First-principles data

| Crystal | System | Theory | Remark | Result |
|---|---|---|---|---|
| non-crystalline SiO2 with 4.1 surface OH groups per square nanometer | reaction O-[C4H12NSi]* + HfCp2Me2 → O-Hf(C5H5)2Me* + [C4H12NSi]Me (HfCp2Me2 = bis(cyclopentadienyl)dimethylhafnium) at a full inhibitor layer of bis(dimethylamino)dimethylsilane (bound by SiMe2(NMe2)2 + H* → SiC4H12N* + C2H7N; 2.1 per nm²), less one molecule per cell,, 1.45 nm² surface unit cell, gas-phase pressure of 10 Pa | transition-state theory on optB88-vdW//r2SCAN+rVV10 | not checked against measurements; a higher saddle may lie on the way; from a constrained structure, not a true saddle; one patch of a glass that a learned potential made; the reference layer relaxed to a lower form; the slab has a lower form; with estimated vibrations | log10 of the net turnover frequency in s⁻¹ at 150 °C, neglecting competing reactions -26.0; log10 of the net turnover frequency in s⁻¹ at 250 °C, neglecting competing reactions -21.3; log10 of the net turnover frequency in s⁻¹ at 350 °C, neglecting competing reactions -18.1 |
| O vacancy near the amorphous Al2O3/amorphous InGa3Zn2O8 interface | 0.7 Å into the amorphous Al2O3 from interface 1, total charge 0, reaction: the O vacancy + H2 → 2 H on its cations | r2SCAN + harmonic transition-state theory | one path at one site in one model; the reactants have a lower arrangement; only H's modes are counted; no tunnelling; not checked against measurements | kf,H/kf,D at 125 °C 2.2; kf,H/kf,D at 400 °C 2.0 |
| a-InGaZnO4 at a low density of 4.75 g/cm³ | In atom (bonded to 5 O at 2.05 to 2.60 Å), sample 7, generated by quenching, no defect introduced | r2SCAN with semicore states | such values missed their lab check, which had only other elements; a learned potential made the glass | ¹¹⁵In quadrupolar coupling constant C_Q -155 MHz |
| hydroxylated α-Al2O3(0001), with 15.3 bridging OH per nm² | Cl atom (in C3H7Cl2Si; bonded to Si; accepting an H bond from O; one of 2 alike) of the adsorbed product of the step O-H* + Si(nPr)Cl3 → O-Si(nPr)Cl2* + HCl, coverage 0.73 per nm² | r2SCAN+rVV10 | the product may have lower forms | r(Cl-Si) 2.10 Å; H···acceptor distance of the hydrogen bond accepted from O 2.18 Å; height above the topmost non-hydrogen atom of the adsorbate-free surface 2.7 Å |